Simulation summary

Task: estimate the optB88-vdW//rev-vdW-DF2 result for the reaction Mo((CH3)3CN)2Cl2* + O* → Mo(CH3C(CH2)(CH3)N)((CH3)3CN)Cl2* + OH* on Mo(110) (remark: this method puts whole depositions too far uphill).
Answer: ΔrE for separately adsorbed species 0.56 eV

Q: What does r2SCAN+rVV10 give for EtSH adsorbed on a free monolayer of WS2 (undissociated, 0.72 molecules/nm²)?
A: The sum of the net atomic Bader charges over the adsorbate is 0.01 e and the change in vacuum level on adsorption is 0.07 eV.

Task: estimate the r²SCAN result for O vacancy in the vicinity of the a-InGa3Zn2O8/a-HfO2 interface (0.9 Å into the amorphous HfO2 from interface 2, total charge +2, reaction: H in the O vacancy + H on a nearby anion → the vacancy + H2) (remark: one path at one site in one model; not checked against measurements).
Answer: Ea,fwd 1.48 eV, Ea,rev 0.38 eV and ΔE = E_final − E_initial 1.10 eV

Q: What does ωB97M-V//ωB97X-D3(BJ) give for gaseous PbF4 (name: lead tetrafluoride)?
A: The ΔE for cation relaxation from the neutral equilibrium structure is -1.31 eV and the energy of the relaxed anion relative to the anion at the neutral geometry is -0.74 eV.

Q: What does r²SCAN give for the Σ43 (335)[1-10] symmetric tilt grain boundary in diamond-cubic Ge (remark: not checked against measurements; may depend on the cell's size)?
A: The interfacial work of separation is 1.99 J/m2.

Task: estimate the r2SCAN+rVV10 result for the etch step (*O)SiF3 + CF4(g) → *OCF3 + SiF4(g) (CF4 breaking the last Si-O back bond; once the site has reacted with 2 HF) on α-cristobalite SiO2(101) with 4.9 F per nm² (1.63 nm² cell) (remark: not checked against measurements).
Answer: reactant adsorption energy (negative if bound) -0.24 eV, overall reaction energy (isolated reactants to isolated products) -0.04 eV, reaction energy from separated reactants to adsorbed products -0.31 eV and desorption energy of the gas-phase product 0.27 eV

Task: estimate the RPBE result for the Ir adatom on the Si-terminated (011) surface of MnP-type IrSi (bulk-terminated, minimum-surface-energy termination) (remark: the same calculation in r2SCAN missed its lab check on pure metals' adatoms; the perfect crystal would probably distort at 0 K; a lower path may exist; the crystal distorts easily, so it may depend on the cell; may not be converged with the cell's size).
Answer: total activation energy of diffusion (E_form + E_mig) in the [100] direction, stoichiometric crystal at 300 °C 2.61 eV

Task: estimate the PBEsol ΔSCF on HSE06 geometries result for an O atom (bonded to 1 Si at 1.67 Å and 2 Al at 1.93 to 2.08 Å; 0.8 Å into the amorphous Al2O3 from the interface at the Si face (0001) of 4H-SiC) in a stack of Al2O3 on 4H-SiC(0001) (remark: atoms' shifts narrowly missed their lab check; one small model of the interface).
Answer: ΔBE(O 1s) vs. the amorphous Al2O3 interior mean -0.53 eV, initial-state ΔBE(O 1s) vs. mean line in the a-Al2O3 interior 0.03 eV and O 1s final-state shift vs. the mean BE inside the a-Al2O3 layer -0.56 eV